{"formula": "SiH3(NMe2) adsorbed on Mo(110), with half a layer of O in threefold hollows (2×1)", "case": "coverage 0.89 per nm², intact", "xc": "r2SCAN+rVV10", "remark": "not checked against measurements; at best metastable, as a reacted form is lower in r2SCAN+rVV10", "ΔE_ads (negative means binding) [eV]": -1.01}
{"formula": "MoOCl4 on Si(100)-(2×1) with each dimer atom capped by a single Cl", "case": "coverage 0.85 per nm², intact", "xc": "HSE06-D3//r2SCAN+rVV10", "remark": "not checked against measurements; the gap nearly closes, so it's sensitive to the cell and method", "ΔE_ads (negative means binding) [eV]": -0.57}
{"formula": "SiH2I2 on 1L h-BN, free-standing", "case": "coverage 0.74 per nm², intact", "xc": "HSE06-D3//r2SCAN+rVV10", "remark": "not checked against measurements", "ΔE_ads (negative means binding) [eV]": -0.54}
{"formula": "(3-dimethylaminopropyl)dimethylindium adsorbed on α-cristobalite SiO2(101) with 4.9 single silanols per nm²", "case": "coverage 0.61 per nm², intact", "xc": "rev-vdW-DF2//r2SCAN+rVV10", "remark": "the same calculation in r2SCAN+rVV10 missed its lab check", "ΔE_ads (negative means binding) [eV]": -0.70}
{"formula": "1,3-dimethylimidazol-2-ylidene adsorbed on W(110), with half a layer of O in threefold hollows (2×1)", "case": "coverage 0.88 per nm², intact", "xc": "r2SCAN+rVV10", "remark": "not checked against measurements", "ΔE_ads (negative means binding) [eV]": -1.92}
{"formula": "EtOH adsorbed on hydroxylated monoclinic HfO2(-111), with 2.3 terminal OH, 2.3 bridging OH and 2.3 H2O per nm²", "case": "coverage 0.76 per nm², intact", "xc": "RPA@PBEsol//r2SCAN+rVV10", "remark": "not checked against measurements", "ΔE_ads (negative means binding) [eV]": -1.08}
{"formula": "NHNH on the (111) surface of rhodium precovered with 11.9 fluorine atoms per nm²", "case": "1.01 nm² cell", "xc": "rev-vdW-DF2", "remark": "this method missed its lab check on clean surfaces", "binding energy to the surface (negative if bound) [eV]": -2.45, "adsorption energy penalty vs. the clean surface (positive = weaker binding) [eV]": -0.44}
{"formula": "SiH4 adsorbed on the β-Si3N4(0001) surface bearing 6.0 F and 6.0 NH groups per nm²", "case": "coverage 0.67 per nm², intact", "xc": "RPA+rSE@PBEsol//r2SCAN+rVV10", "remark": "not checked against measurements", "ΔE_ads (negative means binding) [eV]": -0.24}
{"formula": "Hhfac adsorbed on Ru(0001)", "case": "Hhfac: hexafluoroacetylacetone (enol)", "xc": "r2SCAN+rVV10//rev-vdW-DF2", "remark": "the same calculation in rev-vdW-DF2 missed its lab check", "binding energy to the surface (negative if bound) [eV]": -2.85, "formation energy w.r.t. H2O(g) + CH4(g) + HF(g) + H2(g) [eV]": 7.71}
{"formula": "H adsorption on bare α-Al2O3(0001)", "case": "coverage 0.73 per nm²", "xc": "RPBE-D3//r2SCAN+rVV10", "remark": "not checked against measurements", "ΔE_ads (negative means binding) [eV]": -1.20, "binding energy relative to ½ H2 (negative = more stable than ½ H2) [eV]": 1.09}
{"formula": "GaI3 on clean Cu(111)", "case": "coverage 1.14 per nm², intact", "xc": "rev-vdW-DF2", "remark": "the same calculation in r2SCAN+rVV10 missed its lab check; partly dissociated, with a bond stretched by over 18%; counts from the monomer, though the vapour can be largely dimers; at best metastable, as a reacted form is lower in r2SCAN+rVV10", "ΔE_ads (negative means binding) [eV]": -2.73}
{"formula": "OH adsorbed on a bare MgO(100) slab", "case": "coverage 0.71 per nm², intact", "xc": "HSE06-D3//r2SCAN+rVV10", "remark": "not checked against measurements", "ΔE_ads (negative means binding) [eV]": -0.93}
{"formula": "Ti(NMe2)4 adsorbed on bare RuAl(110)", "case": "coverage 1.00 per nm², intact", "xc": "r2SCAN+rVV10", "remark": "this method missed its lab check", "ΔE_ads (negative means binding) [eV]": -2.91}
{"formula": "SiCl3N(CH3)2 adsorbed on Si-terminated NbSi2(10-12)", "xc": "optB88-vdW//rev-vdW-DF2", "remark": "the same calculation in rev-vdW-DF2 missed its lab check", "binding energy to the surface (negative if bound) [eV]": -0.83, "ΔE_form against gas-phase CH4, NH3, SiH4, HCl and H2 [eV]": -2.05}
{"formula": "CO adsorbed on Si/Ti-terminated C54-TiSi2(131) (axes a < b < c)", "xc": "rev-vdW-DF2", "remark": "this method missed its lab check", "binding energy to the surface (negative if bound) [eV]": -1.86, "E_form (ref. CH4(g), H2O(g), H2(g)) [eV]": 0.89}
{"formula": "IrO2/Ir(111) adsorption system", "xc": "RPBE//rev-vdW-DF2", "remark": "the same calculation in rev-vdW-DF2 missed its lab check", "binding energy to the surface (negative if bound) [eV]": -3.12, "energy of formation from Ir(s), H2O(g) and H2(g) [eV]": 2.42}
{"formula": "TiCl4 adsorbate on an AlN(10-10) slab whose top Al each carry one F and whose top N each carry one H", "case": "coverage 1.08 per nm², intact", "xc": "r2SCAN+rVV10", "remark": "not checked against measurements", "ΔE_ads (negative means binding) [eV]": -0.87}